First-principles data

| formula | case | functional | remark | IR intensity per cell summed over both in-plane directions [km/mol] |
|---|---|---|---|---|
| alpha-cristobalite SiO2 (101) surface carrying 4.9 × 10¹⁴ single silanols/cm² | band of the scissor of OH2 bonded to Y (one mode per cell) at the reacting site before the step Y-O-H* + HfCl4 → Y-O-HfCl3* + HCl (earlier: YCp3 binds at O-H and loses Cp as CpH, then H2O replaces the grafted group's Cp with OH, releasing CpH (twice)), cell area 1.6 nm² | DFT (PBEsol) | not checked against measurements; one OH had gained or lost an atom beforehand, which the equation doesn't show; rough, from few k-points | 8.2 |